{"formula": "Cs4Au6S5", "sg": "No. 157", "xc": "r2SCAN+rVV10 and r2SCAN", "highest longitudinal piezoelectric constant e [C/m²]": 0.09, "maximum longitudinal piezoelectric strain constant [pC/N]": 3.3, "maximum shear piezoelectric coefficient d [pC/N]": 6.5, "magnitude of the hydrostatic piezoelectric coefficient d_h [pC/N]": 4.4, "maximum g_33 over all directions [mV m/N]": 50.6, "largest electromechanical coupling k_t² [%]": 0.5}